DFT results

tetragonal Fe3PtPd2 (110) [P4/mmm], 3.8 Å thick film
functional: GGA-PBE
E_vac − E_F: 4.73 eV

Nb2AlC MAX phase (10-10), 10.8 Å thick film
functional: GGA-PBE
E_vac − E_F: 4.02 eV

InGaSb2 [Cm], (010) surface, 8.6 Å film
functional: GGA-PBEsol
E_vac − E_F: 4.36 eV

Heusler Ru2FeSi (110), 6.3 Å thick film
functional: r²SCAN
E_vac − E_F: 4.64 eV

Sc2InN3 [Immm], (001) surface, 4.8 Å film
functional: GGA-PBEsol
E_vac − E_F: 3.72 eV

orthorhombic ordered Sn0.5Ge0.5 (100) [Fmmm], 8.2 Å thick film
functional: GGA-PBE
E_vac − E_F: 4.22 eV

ε-Ag3Sn (100) [Pmmn], 9.6 Å thick film
functional: GGA-PBEsol
E_vac − E_F: 4.50 eV

orthorhombic Mo2C (010), 9.1 Å thick film
functional: GGA-PBE
E_vac − E_F: 4.14 eV
observed: Mo2C (phase not stated): work function = 4.74 eV